First-principles data

| Crystal | Symmetry | Case | Method | Remark | Result |
|---|---|---|---|---|---|
| Ru(0001) slab with an ordered (2×2) overlayer of O adatoms in threefold hcp positions (¼ monolayer) | - | surface O atom (bonded to 2 Ru, and to Ti of the adsorbate; 0.5 Å above the adsorbate-free surface's top heavy atom) beside intact adsorbed TiI4, coverage 0.99 per nm² | RPBE ΔSCF on r2SCAN+rVV10 geometries | its lab check passed, but had no case like this; partly dissociated, with a bond stretched by over 18%; at best metastable, as a reacted form is lower; a bond of the surface opens | O 1s binding energy (referenced to the Fermi level, calibrated to one measured line) 530.15 eV |
| 2×1-reconstructed Si(001), otherwise Br-terminated | - | reaction Si2H6(g) → Si2H5* + H* (dissociative adsorption) at the two atoms of one dimer (bare Si and bare Si), 2.36 nm² cell | transition-state theory on r2SCAN+rVV10 | this method missed its lab check on barriers | common logarithm of the barrier-crossing frequency per free site, in s⁻¹, from the gas at 1 Torr and 400 °C 4.0; common logarithm of the barrier-crossing frequency per free site, in s⁻¹, from the gas at 1 Torr and 600 °C 3.4; common logarithm of the barrier-crossing frequency per free site, in s⁻¹, from the gas at 1 Torr and 800 °C 3.1; common logarithm of the barrier-crossing frequency per free site, in s⁻¹, from the gas at 1 Torr and 1000 °C 2.9; log₁₀ of the first-order rate constant for reaction from the adsorbed state, in s⁻¹, at 400 °C 11.1; log₁₀ of the first-order rate constant for reaction from the adsorbed state, in s⁻¹, at 600 °C 11.4 |
| a-Al2O3/ZnO(11-20) heterostructure | - | Al atom (bonded to 5 O at 1.80 to 2.03 Å; 1.0 Å into the amorphous Al2O3 from the interface) in a stack | HSE06 | one small model of the interface | ground-state intrinsic atomic orbital (IAO) charge on the aluminum atom 1.22 e |
| tetragonal (P42/nmc) HfO2 with Y on 12.5% of the cation sites and compensating vacancies on 3.12% of the O sites | - | stress-free, one quasi-random Hf28Y4O62 cell | r2SCAN+rVV10 | the tetragonal cell is distorted, and is tetragonal only on average | average Bader charge of Y 2.26 e; average Bader charge of Hf 2.73 e; average Bader charge of O -1.38 e |
| gas-phase electron-impact dissociative ionization YI + e⁻ → I⁺ + Y + 2e⁻ | - | - | CCSD(T)//ωB97X-D3(BJ) | not checked against measurements; includes a large, rough spin-orbit shift; an atom's spin-orbit lowering may be too small | 0 K thermochemical threshold energy 13.93 eV |
| one Co atom on defect-free freestanding single-layer 1T-PtSe2 | - | - | HSE06+rVV10 on r2SCAN+rVV10 geometries | the same calculation in r2SCAN+rVV10 missed its lab check | maximum binding energy over all sites, relative to the free atom (positive = bound) 1.86 eV; E_TS (through-sheet penetration, free atom = 0) -0.77 eV |
| Mo adatom at a close-packed step on Mo(110) with Ni at alternate step-edge sites | - | - | PBEsol | the adatom is metastable, as it's lower once it enters or rearranges the surface; the added element's arrangement is assumed | first-neighbor distance to Mo at the foot of the step 2.38 Å; Bader atomic charge at the step foot -0.07 e; magnitude of the Hirshfeld spin moment at the step's foot 0.00 Bohr magnetons |
| gas-phase reaction Se(NMe2)2 → SeH(NMe2) + MeN=CH2 | - | - | PBE0-D3(BJ) | - | magnitude of the imaginary vibrational frequency at the first-order saddle point 599 cm-1; breaking C-H bond length in the transition state 1.332 Å; breaking Se-N bond length in the transition state 2.493 Å; d_TS(Se-H), forming bond 1.776 Å |
| atomic I adsorbed on Si-terminated TiSi(210) (axes b < c < a) | - | - | rev-vdW-DF2 | this method missed its lab check | adsorption energy E_ads (negative = bound) -2.72 eV; E_form using HI gas and H2 gas as references -1.59 eV |
| AlCpCl2 adsorbed on Al-terminated RuAl(100) | - | - | optB88-vdW//rev-vdW-DF2 | the same calculation in rev-vdW-DF2 missed its lab check | adsorption energy E_ads (negative = bound) -2.57 eV; E_form using solid Al and CH4, HCl and H2 gases as references 0.85 eV |
| a shorted capacitor of polar (Pca21) HfO2 (001) between Ti-ended TiN(111) electrodes | - | 8 cation planes thick, rock-salt TiN strained to fit the film, abrupt single-domain model, polarization counted from cubic fluorite | r2SCAN+rVV10 | the same calculation in HSE06 missed its lab check | E_C − E_F at the interface that the polarisation points away from 1.19 eV; n-type Schottky barrier with polarisation pointing towards the interface 1.19 eV; hole SBH at the interface on the tail side of the polarization vector 3.78 eV; Φ_p (P pointing toward the interface) 3.79 eV |
| pristine W(110) | - | Mo atom (in Cl2Mo; bonded to 2 Cl, and to 4 W of the surface) of reacted MoOCl4 (split into Cl2Mo (on W), O (on W) and 2 × Cl (on W)), coverage 0.88 per nm² | r2SCAN+rVV10 | other products may be lower | d(Mo–Cl) 2.40 Å; smallest r(Mo–W) to a substrate atom 2.44 Å; maximum bond length r_max(Mo–W_surf) 3.21 Å; height above the topmost non-hydrogen atom of the adsorbate-free surface 2.0 Å |
| gas-phase dissociative ionization e⁻ + SnCp → Sn⁺ + Cp + 2 e⁻ | - | - | B2GP-PLYP-D3(BJ)//ωB97X-D3(BJ) | not checked against measurements | 0 K thermochemical threshold energy 9.59 eV |
| reaction Ir(Me-amd)* + H* → Ir* + HMe-amd* on Si-terminated IrSi(011) (axes b < a < c) | - | HMe-amd: N,N'-dimethylacetamidine, Me-amd: N,N'-dimethylacetamidinate | optB88-vdW//rev-vdW-DF2 | this method puts whole depositions too far uphill | ΔE_r (each adsorbed species calculated separately) 0.49 eV |
| bixbyite indium oxide | Ia-3 | Mn_In, on the 24d site with 6 O neighbours at a mean 2.19 Å | r2SCAN with HSE06 band edges | a lower state may be missing; a further charge may be stable; this method missed its lab check | minimum stable charge state 0.00 e |
| β-ZrF4(100) | - | reaction Zr* + 4 F* + 2 H(Me2amd)(g) → Zr vacancy + ZrF2(Me2amd)2(g) + 2 HF(g) (Me2amd = N,N'-dimethylacetamidinate) at a top Zr atom (originally bonded to 6 F), 1.54 nm² cell | rev-vdW-DF2//r2SCAN+rVV10 | r2SCAN+rVV10 missed its lab check on which materials etch | overall ΔE per removed atom 3.45 eV |